DFT results

Compound  Case  Functional  E_vac − E_F [eV]
AlBaCu2  slab cut parallel to the (11-20) plane, about 13 Å thick, orientation given in the ordered crystal's axes, with strontium in place of the outermost barium  DFT (r2SCAN)  3.6